* KCo2SbCl8 (R-3): r²SCAN+U+rVV10 Vzz at the K nucleus 0.59 ×10²¹ V/m², asymmetry parameter of the electric field gradient at K 0.00, modulus of the potassium nuclear quadrupole coupling e²Qq/h 0.863 MHz, highest K NQR frequency 0.431 MHz, Vzz at the Co nucleus 0.85 ×10²¹ V/m², asymmetry parameter of the electric field gradient at Co 0.00
* monoclinic HfB₂O₅ (P2₁/c): DFT-r2SCAN Vzz at the Hf nucleus 20.5 ×10²¹ V/m², asymmetry parameter of the electric field gradient at Hf 0.71, modulus of the hafnium nuclear quadrupole coupling e²Qq/h 1671 MHz, highest Hf NQR frequency 339 MHz